PBEsol run on orthorhombic SrBa3 (Cmmm) finished: softest optical mode frequency at q = 0 (negative if unstable) = 17.54 1/cm, dimensionless electron–phonon coupling λel-ph = 0.272, average distance an electron travels between collisions at 300 K = 8.705 nm
PET-OMat-S (machine-learned potential) run on cubic CuNiMg2 (Fm-3m) finished: softest optical mode frequency at q = 0 (negative if unstable) = 111.5 1/cm
PET-MAD-S 1.6+D3(BJ) (machine-learned potential) run on tetragonal CdFr2H4 (I4/mmm) (remark: doubtful: it relaxed to a cell whose proportions differ from the given one's by over 8%) finished: softest optical mode frequency at q = 0 (negative if unstable) = -60.92 1/cm
rVV10 run on SnPtS2Se2 (C2/m), +0.8% uniaxial strain along [001] finished: softest optical mode frequency at q = 0 (negative if unstable) = 78.38 1/cm
PET-OMAD-S+D3(BJ) (machine-learned potential) run on monoclinic TiHf2S5Se (Cm) finished: softest optical mode frequency at q = 0 (negative if unstable) = 57.49 1/cm
EAM (force field) run on tetragonal Mo8Ta (I4/mmm), at 1.5 gigapascals finished: softest optical mode frequency at q = 0 (negative if unstable) = 113.4 1/cm
SevenNet-0 (machine-learned potential) run on tetragonal In3LiSb2Te2 (P-4m2) finished: softest optical mode frequency at q = 0 (negative if unstable) = 31.81 1/cm
PET-MAD-S 1.6+D3(BJ) (machine-learned potential) run on trigonal ZrHf4S6Se4 (P3m1) finished: softest optical mode frequency at q = 0 (negative if unstable) = 11.88 1/cm